{"formula": "CaMg4Sc", "sg": "P-6m2", "xc": "revPBE", "near-Fermi-level density of states (DOS, window half-width ≈ 0.4 eV) [states/eV per atom]": 0.928}
{"formula": "Mo3Ru3Al5", "sg": "Cm", "case": "(001) biaxial strain, ε = -1.2%", "xc": "DFT-LDA", "near-Fermi-level density of states (DOS, window half-width ≈ 0.4 eV) [states/eV per atom]": 0.702, "strain energy per atom [meV per atom]": 3.292, "avg. in-plane stress (+ = tension) [GPa]": -3.322}
{"formula": "VW2N3", "sg": "R32", "xc": "GGA-PBE", "near-Fermi-level density of states (DOS, window half-width ≈ 0.4 eV) [states/eV per atom]": 0.490}
{"formula": "Ti2HfO5", "sg": "Cm", "case": "(001) biaxial strain, ε = -2.4%", "xc": "GGA-PBEsol", "near-Fermi-level density of states (DOS, window half-width ≈ 0.4 eV) [states/eV per atom]": 0.307, "strain energy per atom [meV per atom]": 15.93, "avg. in-plane stress (+ = tension) [GPa]": -9.465}
{"formula": "Zr3CN2", "sg": "C2/m", "case": "+5.4% shear deformation between [001] and [010]", "xc": "GGA-PBE", "near-Fermi-level density of states (DOS, window half-width ≈ 0.4 eV) [states/eV per atom]": 0.290, "strain energy per atom [meV per atom]": 17.87, "τ_shear [GPa]": 8.507}
{"formula": "VW7N8", "sg": "P3m1", "case": "under uniaxial strain of +0.75% in the [0001] direction", "xc": "GGA-PBEsol", "near-Fermi-level density of states (DOS, window half-width ≈ 0.4 eV) [states/eV per atom]": 0.430, "strain energy per atom [meV per atom]": 1.105, "σ (uniaxial, tension positive) [GPa]": 4.652}
{"formula": "VMo3S6Se2", "sg": "Pm", "xc": "PBE+D3(BJ)", "remark": "doubtful", "near-Fermi-level density of states (DOS, window half-width ≈ 0.4 eV) [states/eV per atom]": 0.258}
{"formula": "V2H", "sg": "I41/amd", "case": "(100) biaxial strain, ε = -2%", "xc": "GGA-PBE", "near-Fermi-level density of states (DOS, window half-width ≈ 0.4 eV) [states/eV per atom]": 0.680, "strain energy per atom [meV per atom]": 9.290, "avg. in-plane stress (+ = tension) [GPa]": -7.602}
{"formula": "Fe3PtPdNi", "sg": "Amm2", "case": "under uniaxial strain of -1.6% in the [100] direction", "xc": "GGA-PBE", "near-Fermi-level density of states (DOS, window half-width ≈ 0.4 eV) [states/eV per atom]": 0.765, "DOS spin polarization near E_F [%]": -49.02, "largest local magnetic moment (spin contribution) [μB]": 2.894, "strain energy per atom [meV per atom]": 2.822, "σ (uniaxial, tension positive) [GPa]": -4.305}
{"formula": "PbSnGe2", "sg": "P3m1", "xc": "r²SCAN", "near-Fermi-level density of states (DOS, window half-width ≈ 0.4 eV) [states/eV per atom]": 0.115}
{"formula": "MoTiSe3Te", "sg": "P21/m", "case": "under uniaxial strain of +1% in the [100] direction", "xc": "r2SCAN+rVV10", "near-Fermi-level density of states (DOS, window half-width ≈ 0.4 eV) [states/eV per atom]": 0.298}
{"formula": "Nb2AsP", "sg": "Cm", "case": "under uniaxial strain of +2% in the [001] direction", "xc": "LAK", "near-Fermi-level density of states (DOS, window half-width ≈ 0.4 eV) [states/eV per atom]": 0.220}
{"formula": "linnaeite (Co3S4)", "xc": "LAK", "near-Fermi-level density of states (DOS, window half-width ≈ 0.4 eV) [states/eV per atom]": 0.687}
{"formula": "Nb3W3C2N4", "sg": "Cm", "case": "(001) biaxial strain, ε = +0.75%", "xc": "optB88-vdW", "near-Fermi-level density of states (DOS, window half-width ≈ 0.4 eV) [states/eV per atom]": 0.178}
{"formula": "Ti2Pt2GeSi", "sg": "Pmn21", "case": "under uniaxial strain of -1% in the [010] direction", "xc": "GGA-PBEsol", "remark": "doubtful: the average over energy may be far from the value at the Fermi level itself, and can even change the other way", "near-Fermi-level density of states (DOS, window half-width ≈ 0.4 eV) [states/eV per atom]": 0.453}
{"formula": "Ta3WC2", "sg": "P-3m1", "case": "P-3m1 ordering, 25% unlike pairs", "xc": "GGA-PBEsol", "near-Fermi-level density of states (DOS, window half-width ≈ 0.4 eV) [states/eV per atom]": 0.308, "ΔE vs. P3m1 order [meV per atom]": -0.127}
{"formula": "TaW2Mo", "sg": "C2/c", "xc": "r2SCAN+rVV10", "near-Fermi-level density of states (DOS, window half-width ≈ 0.4 eV) [states/eV per atom]": 0.407}
{"formula": "NbSiC2", "sg": "Ima2", "xc": "SCAN", "near-Fermi-level density of states (DOS, window half-width ≈ 0.4 eV) [states/eV per atom]": 0.374}
{"formula": "SbB2N3", "sg": "Cm", "case": "at the lattice parameters of AlB2N3", "xc": "GGA-PBE", "near-Fermi-level density of states (DOS, window half-width ≈ 0.4 eV) [states/eV per atom]": 0.103}
{"formula": "Fe7Co4Ni3", "sg": "P4/mmm", "case": "at 16 gigapascals", "xc": "r2SCAN+rVV10", "near-Fermi-level density of states (DOS, window half-width ≈ 0.4 eV) [states/eV per atom]": 0.776, "DOS spin polarization near E_F [%]": -67.56, "largest local magnetic moment (spin contribution) [μB]": 2.960}
{"formula": "CoRh2CuAl8", "sg": "Cmmm", "case": "at the lattice parameters of TiRh2CuAl8", "xc": "PW91", "near-Fermi-level density of states (DOS, window half-width ≈ 0.4 eV) [states/eV per atom]": 0.423}
{"formula": "Nb2CN", "sg": "R-3m", "xc": "LAK", "near-Fermi-level density of states (DOS, window half-width ≈ 0.4 eV) [states/eV per atom]": 0.290}
{"formula": "WVS2Se2", "sg": "P3m1", "xc": "optB88-vdW", "near-Fermi-level density of states (DOS, window half-width ≈ 0.4 eV) [states/eV per atom]": 0.301, "DOS spin polarization near E_F [%]": -22.30, "largest local magnetic moment (spin contribution) [μB]": 0.861}
{"formula": "Ru3Ni5Ge2Si2", "sg": "P3m1", "case": "(0001) biaxial strain, ε = +0.8%", "xc": "r²SCAN", "near-Fermi-level density of states (DOS, window half-width ≈ 0.4 eV) [states/eV per atom]": 0.592}
{"formula": "CaHfPt10", "sg": "P6/mmm", "xc": "GGA-PBEsol", "near-Fermi-level density of states (DOS, window half-width ≈ 0.4 eV) [states/eV per atom]": 0.750}
{"formula": "TaWO4", "sg": "P-421m", "case": "-1.5% uniaxial strain along [100]", "xc": "GGA-PBE", "near-Fermi-level density of states (DOS, window half-width ≈ 0.4 eV) [states/eV per atom]": 0.359}
{"formula": "BAlPSb", "sg": "P3m1", "case": "at 4 gigapascals", "xc": "GGA-PBE", "near-Fermi-level density of states (DOS, window half-width ≈ 0.4 eV) [states/eV per atom]": 0.098}
{"formula": "Sc2Mo4Al3C3", "sg": "Cmcm", "case": "+1.6% biaxial strain in (001), no Poisson relaxation", "xc": "GGA-PBE", "near-Fermi-level density of states (DOS, window half-width ≈ 0.4 eV) [states/eV per atom]": 0.604, "strain energy per atom [meV per atom]": 7.185, "avg. in-plane stress (+ = tension) [GPa]": 5.281}
{"formula": "Zr2SeTe3", "sg": "P3m1", "case": "under uniaxial strain of -2.4% in the [1-100] direction", "xc": "DFT-LDA", "near-Fermi-level density of states (DOS, window half-width ≈ 0.4 eV) [states/eV per atom]": 0.457}
{"formula": "WMo2N3", "sg": "P-3m1", "case": "+3% biaxial strain in (0001), no Poisson relaxation", "xc": "optB88-vdW", "near-Fermi-level density of states (DOS, window half-width ≈ 0.4 eV) [states/eV per atom]": 0.490}
{"formula": "HfZr2N3", "sg": "P2/m", "case": "+1.5% biaxial strain in (001), no Poisson relaxation", "xc": "r²SCAN", "near-Fermi-level density of states (DOS, window half-width ≈ 0.4 eV) [states/eV per atom]": 0.320, "strain energy per atom [meV per atom]": 10.03, "avg. in-plane stress (+ = tension) [GPa]": 8.647}
{"formula": "YBiTe2", "sg": "P3m1", "xc": "PBE+D3(BJ)", "remark": "doubtful", "near-Fermi-level density of states (DOS, window half-width ≈ 0.4 eV) [states/eV per atom]": 0.493}